DFT results

crystal  symmetry  case  theory  remark  result
GaAl3P4  P-43m  interstitial N, an ordered alloy  r2SCAN with HSE06 band edges  a lower state may be missing; a charge may not be stable  (+/2+) level relative to the valence band maximum 0.04 eV; (+/2+) level's depth below the conduction band minimum 2.26 eV
Ga_1 on clean InAs(110)  -  -  r2SCAN+rVV10  this method missed its lab check on barriers  ΔE_hop, easy direction 0.212 eV; Ea for hopping along the second-fastest diffusion direction 0.468 eV
CF₂O* → CFO* + F* on Rh(100)  -  -  harmonic transition-state theory on rev-vdW-DF2  this method missed its lab check on barriers  base-10 logarithm of the forward reaction rate constant in s⁻¹ at 200 °C 11.9; base-10 logarithm of the forward reaction rate constant in s⁻¹ at 300 °C 12.1; base-10 logarithm of the forward reaction rate constant in s⁻¹ at 400 °C 12.3; log10 kb (s⁻¹ per site, unit coverages) at 300 °C 3.6; log10 of the reactive sticking probability at 300 °C 0.0
interstitial H near the interface of HfO2 on Ge(001)  -  0.2 Å into the amorphous HfO2 from interface 1, the upper (001) face of Ge against HfO2, bonded to 1 O at charge +1, bonded to 1 O at charge -1, Fermi level at the VBM of Ge, against H2 molecules  r2SCAN  one site in one model; includes a wider rearrangement of the stack; the H stays a proton, with its electrons on the stack's own atoms; not checked against measurements  defect formation energy E_f for q = 0 -0.31 eV; defect formation energy E_f for q = -1 -0.06 eV